Simulation summary

## CaZr4Zn5 [P4/mmm], (101) surface, 9.9 Å film
GAM results
electron work function: 3.5 eV

## IrGaGe2 [Cmcm], (110) surface, 10.7 Å film
r2SCAN+SOC results
electron work function: 4.5 eV

## Zr3Au2Zn4, (001)-oriented film, ~14 Å thick ({10-11} of the parent hexagonal lattice)
r2SCAN meta-GGA results
electron work function: 4.2 eV

## Hf2TiNi2 [Immm], (001) surface, 8.4 Å film
DFT (PBEsol) results
electron work function: 3.4 eV

## BaMn3As3 [P63/m], (0001) surface plane, 10.2 Å thick film
EV93 results
remark: doubtful
electron work function: 3.5 eV

## BaCaZnIn [F-43m], (110) surface, 13.9 Å film
r2SCAN meta-GGA results
electron work function: 2.9 eV

## La3IrSn3Ge2 [P-62m], (10-10) surface plane, 13.2 Å thick film
mBEEF results
remark: doubtful: the cells may differ in a second way, such as a distortion that only some of them made, so their differences needn't come from the stated change
electron work function: 2.8 eV

## iron platinum [C2/m], (100) surface plane, 13.0 Å thick film
r2SCAN meta-GGA results
electron work function: 4.9 eV

## MgAg2Cu, (110) film, about 11 Å thick
DFT-LDA results
electron work function: 4.3 eV

## ordered SrMg0.5Zn0.5 [Fm-3m], (110) surface plane, 5.6 Å thick film
r2SCAN meta-GGA results
electron work function: 2.8 eV

## WCr8 [I4/mmm], (110) surface, 18.2 Å film
WC results
electron work function: 4.6 eV

## SrZn2Sn2 [P21/m], (100) surface plane, 18.7 Å thick film
r2SCAN+rVV10 results
electron work function: 3.7 eV

## Pd2AgZn6 [P-62m], (10-10) surface plane, 12.8 Å thick film
vdW-DF-C09 results
electron work function: 4.2 eV

## AuZn2Ga, (110)-oriented film, ~7 Å thick, outermost Au replaced by Hf
HSE06 hybrid DFT results
electron work function: 3.6 eV

## Pd3In [Pm-3m], (311) surface, 6.0 Å film
r2SCAN+SOC results
electron work function: 4.5 eV

## Lu2BiO2 [I4/mmm], (101) surface plane, 10.9 Å thick film
DFT (PBEsol) results
remark: doubtful
electron work function: 2.7 eV

## NiCuTe, (001) film, about 12 Å thick (on the ordered crystal's own axes)
rVV10 results
electron work function: 4.4 eV

## Sc3Ru2NiSn3, (10-10)-oriented film, about 13 Å thick, orientation given in the ordered crystal's axes, with titanium in place of the outermost scandium
r2SCAN meta-GGA results
electron work function: 4.4 eV

## Ba2PtAl2 [R-3m], (11-20) surface plane, 4.3 Å thick film
DFT (PBEsol) results
electron work function: 2.5 eV

## SrPd2Bi [Pna21], (100) surface plane, 11.6 Å thick film
WC results
electron work function: 2.5 eV

## Ba2PtAuAl4, (010)-oriented film, about 8 Å thick, orientation given in the ordered crystal's axes, with gallium in place of the outermost aluminum
HSE06 hybrid DFT results
electron work function: 3.7 eV

## TiS5 [Cmcm], 2D sheet, layer number N = 1
DFT-LDA results
electron work function: 5.3 eV

## LaNiGa3 [I-4m2], (100) surface, 6.3 Å film
r2SCAN meta-GGA results
electron work function: 3.6 eV

## Y4Al2O [I4/mmm], (100) surface plane, 4.5 Å thick film
SOGGA results
electron work function: 2.7 eV

## Ir2In5 [C2/c], (001) surface, 11.4 Å film
r2SCAN meta-GGA results
electron work function: 4.1 eV

## UFe2Si2 [I4/mmm], (100) surface plane, 3.9 Å thick film
vdW-DF-cx+SOC results
electron work function: 4.5 eV

## BaCaSb [P4/nmm], (101) surface plane, 12.9 Å thick film
vdW-DF2 results
electron work function: 3.3 eV

## MnRh5In4 [P4/mmm], (110) surface plane, 4.5 Å thick film
optB88-vdW results
electron work function: 4.5 eV

## Ca2LaCu [P4mm], (110) surface plane, 10.2 Å thick film
vdW-DF3-opt1 results
electron work function: 3.0 eV

## Ca2Ir2Ni [Immm], (100) surface plane, 6.5 Å thick film
v2-sregTM results
electron work function: 3.6 eV

## Fe7Ir [I4/mmm], (100) surface plane, 6.0 Å thick film
r2SCAN meta-GGA results
electron work function: 4.9 eV

## Zr3IrNi2Zn3 [P-62m], (10-10) surface plane, 18.3 Å thick film
vdW-DF2 results
electron work function: 4.1 eV